With RPBE ΔSCF on r2SCAN+rVV10 geometries, we obtain for a C atom (in C9H24NO3Si, which has no bond to the surface; bonded to 2 H, C and Si) of reacted (3-aminopropyl)triethoxysilane (turned into C9H24NO3Si (with H from the slab, with no bond to the surface)) on Ru(0001), with a full layer of H in fcc hollows (coverage 0.63 per nm²) (remark: its lab check passed, but had no case like this; other products may be lower; the hole is probably overscreened in this small cell) a core-level C 1s binding energy (from the Fermi level, calibrated to one measured line) of 285.09 eV.

Calculations on TaNI4(ads) on nitrogen-terminated ε-TaN(10-11) with rev-vdW-DF2 yield a shortest bond from adsorbate Ta to surface N of 2.06 Å, a shortest bond from adsorbate Ta to surface Ta of 2.90 Å, a shortest bond from adsorbate I to surface Ta of 2.81 Å, a shortest bond from adsorbate N to surface Ta of 2.11 Å, a longest Ta-I bond length within the adsorbate of 3.17 Å and a Ta-N bond length within the adsorbate of 1.89 Å.

With CCSD(T)//ωB97X-D3(BJ), we obtain for the gas-phase ion-pair formation e⁻ + AsCl2(SH) → AsCl2⁺ + SH⁻ + e⁻ (remark: not checked against measurements) a thermochemical threshold energy at 0 K of 8.83 eV.

Calculations on H substituting for N (HN) in BN [#216] (1E20 defects/cc, defect charge +2, free-carrier scattering off) with HSE06 (partly with r2SCAN force constants) + T-matrix and Boltzmann transport (remark: the same calculation in r2SCAN missed its lab check on dopants that give free carriers; from a small supercell, whose images affect the defect strongly; rough, as a distortion around the defect is nearly unstable) yield a lattice thermal conductivity at 300 K (with only the defect's mass change) of 790 W/(m K).

With r2SCAN-D4/SMD//B3LYP-D4 with no outer waters and a literature proton hydration energy, we obtain for the aqueous half-reaction [MoO2F3(OH)]²⁻ + e⁻ ⇌ [MoO2F3(OH)]³⁻ (remark: the same calculation in ωB97M-V/SMD missed its lab check; the method's mean absolute error on like measurements is 0.26 V) a standard reduction potential vs SHE of -1.68 V.

Calculations on the gas-phase insertion pathway from SiH2I2 + SiCl2 to SiHCl2SiHI2 with transition-state theory with Eckart tunneling on PW6B95-D3(BJ)//ωB97X-D3(BJ) (remark: the same calculation in ωB97M-V missed its lab check on rates; may be far slower at low pressure) yield a log10 of the rate constant in cm³ molecule⁻¹ s⁻¹ (100 °C, high-pressure limit) of -22.6, a log10 of the rate constant in cm³ molecule⁻¹ s⁻¹ (200 °C, high-pressure limit) of -21.0, a log10 of the rate constant in cm³ molecule⁻¹ s⁻¹ (300 °C, high-pressure limit) of -20.0 and a log10 of the rate constant in cm³ molecule⁻¹ s⁻¹ (400 °C, high-pressure limit) of -19.2.

Calculations on Au [Fm-3m] with r²SCAN yield a lattice constant a of 4.125 Å. As measured, it has a = 4.079 Å (fcc, 298 K, X-ray diffraction).

Calculations on the Zr interstitial (Zr_i) in diamond cubic Si [#227] (total magnetic moment 3 μB for q = +1 and 2 μB for q = 0) with HISS (remark: the spin is unsure; from an extrapolated curve; such barriers missed their lab check, and real ones can be far lower) yield a classical capture barrier from the configuration-coordinate curves (electron capture at charge +1) of 0.19 eV.

Calculations on a single F-for-O substitution in amorphous-phase Ga2O3 (at an O site with original Ga–O bond lengths of 1.86, 1.89 and 1.96 Å, EF at the CBM, referenced to ½F2 and ½O2) with HSE06 (remark: a learned potential made the glass; not checked against measurements; one site in one model; includes a lasting rearrangement of the glass) yield a formation energy (charge -1) of 0.52 eV.

Calculations on oxygen vacancy in amorphous In–Ga–Zn–O (In:Ga:Zn = 2:1:2) (number of atoms: 161, sample index: 1) with HSE06 (remark: a learned potential made the glass; not checked against measurements; the RPA puts such levels lower in energy) yield a transition level below conduction band (+2/0, between each charge's most stable site) of -0.48 eV.

Calculations on the reaction Rh(acac)(cod)* → Rh(cyclo[CH2CH2CHCHCH2CHCHCH])(acac)* + H* on Rh(111) precovered with 0.6 acac per nm² (1.57 nm² cell, acac: acetylacetonate, cod: 1,5-cyclooctadiene) with harmonic transition-state theory on optB88-vdW//rev-vdW-DF2 (remark: the same calculation in rev-vdW-DF2 missed its lab check on clean surfaces' barriers; may be too fast, as any rise to the separated fragments isn't counted) yield a log10 of the forward rate constant in s⁻¹ (200 °C) of 6.3, a log10 of the forward rate constant in s⁻¹ (300 °C) of 7.6, a log10 of the forward rate constant in s⁻¹ (400 °C) of 8.4 and a log10 of the reaction probability per collision from the gas (300 °C, if the layer doesn't block it) of 0.0.

With r2SCAN+rVV10//rev-vdW-DF2, we obtain for the reaction 1/2 Ru(s) + N2O(g) → 1/2 RuO2(s) + N2(g) (remark: not checked against measurements) an electronic reaction energy of -2.28 eV, a reaction free energy with each gas at 1 bar (200 °C) of -2.23 eV, a reaction free energy with each gas at 1 bar (300 °C) of -2.21 eV and a reaction free energy with each gas at 1 bar (400 °C) of -2.20 eV.

Calculations on the antipolar Pbca phase of ZrO2 with 6.25% Ge substitution on the cation sublattice (in-plane cell vectors of the polar phase's (001) plane scaled by +1% biaxial strain, own orientation of lowest energy, one special quasi-random Zr30Ge2O64 cell) with r²SCAN (remark: not checked against measurements) yield an energy relative to the polar Pca21 film of 40.7 meV per formula unit.

With rev-vdW-DF2, we obtain for MoCp(CO)3 adsorbed on Mo(110) a net Bader charge on the adsorbate of -2.78 e, a work function change on adsorption (one adsorbate per 1.75 nm²) of -0.46 eV and a highest harmonic wavenumber of the adsorbate of 3160 cm-1.

Calculations on gaseous La(iPrCp)3 (name: tris(isopropylcyclopentadienyl)lanthanum) with ωB97M-V//ωB97X-D3(BJ) yield a La 5d share of the extra electron's orbital in the rearranged anion of 65 %, a La 6s share of the extra electron's orbital in the rearranged anion of 16 %, a C 2p share of the extra electron's orbital in the rearranged anion of 14 % and a root-mean-square radius of the extra electron's orbital in the rearranged anion of 2.5 Å.

Calculations on gaseous WCl5(SMe)⁻ (doublet, anion of: pentachloro(methanethiolato)tungsten) with ωB97X-D3(BJ) yield a Hirshfeld charge on the W atom of 0.41 e, a least positive Hirshfeld charge on one Cl atom of -0.31 e, a most positive Hirshfeld charge on one Cl atom of -0.23 e, a Hirshfeld charge on the methanethiolato ligand of -0.17 e, a Hirshfeld spin population on the W atom of 0.79 and a lowest Hirshfeld spin population on one Cl atom of 0.03.